r2SCAN gives HfAl5 [Cmmm] (+1% uniaxial strain along [001]) a near-Fermi-level density of states (DOS, window half-width ≈ 0.2 eV) of 0.528 states/eV per atom, a strain energy of 0.352 meV atom⁻¹ and a uniaxial stress (tension positive) of 0.825 GPa.
PBEsol gives AuAl [Pnma, No. 62] a near-Fermi-level density of states (DOS, window half-width ≈ 0.2 eV) of 0.239 states/eV per atom.
PBEsol predicts that YNi3Al2 [Cmmm] (on the lattice of YNi3Ga2) has a near-Fermi-level density of states (DOS, window half-width ≈ 0.2 eV) of 0.756 states/eV per atom, an orientationally averaged unscreened plasma frequency of 5.114 eV and a bulk resistivity × MFP, directional mean of 8.949 10⁻¹⁶ Ω m².
LDA predicts that In2Ga2P3Bi [R3m] has a near-Fermi-level density of states (DOS, window half-width ≈ 0.2 eV) of 0.078 states/eV per atom.
r²SCAN+rVV10 gives Ti4NiAl [I422] a near-Fermi-level density of states (DOS, window half-width ≈ 0.2 eV) of 1.331 states/eV per atom.
LDA predicts that CaAgSi3 [I4mm, No. 107] has a near-Fermi-level density of states (DOS, window half-width ≈ 0.2 eV) of 0.221 states/eV per atom.
r²SCAN+SOC predicts that MoSi2-type Au2Al (+3% biaxial (110) strain at constant perpendicular cell length) has a near-Fermi-level density of states (DOS, window half-width ≈ 0.2 eV) of 0.231 states/eV per atom, a mean carrier speed at the Fermi energy of 11.91 10⁵ m/s, a strain energy of 28.20 meV atom⁻¹ and a mean in-plane normal stress in the tension-positive convention of 8.286 GPa.
r²SCAN+D3(BJ) predicts that D022 titanium trialuminide [I4/mmm, No. 139] has a near-Fermi-level density of states (DOS, window half-width ≈ 0.2 eV) of 0.400 states/eV per atom and a mean carrier speed at the Fermi energy of 5.046 10⁵ m/s.
HSE06 predicts that IrRh2Ga3 [P4/mmm, No. 123] has a near-Fermi-level density of states (DOS, window half-width ≈ 0.2 eV) of 0.242 states/eV per atom.
r2SCAN gives Pt5Au [P4/mmm] a near-Fermi-level density of states (DOS, window half-width ≈ 0.2 eV) of 1.386 states/eV per atom.
r²SCAN+SOC gives LaAg3Ga [Cm, No. 8] (remark: doubtful: it relaxed to a cell whose proportions differ from the given one's by over 8%) a near-Fermi-level density of states (DOS, window half-width ≈ 0.2 eV) of 0.408 states/eV per atom.
r2SCAN predicts that WSiC2 [Pmc2_1, No. 26] (lattice parameters set to TiSiC2 values) has a near-Fermi-level density of states (DOS, window half-width ≈ 0.2 eV) of 0.332 states/eV per atom.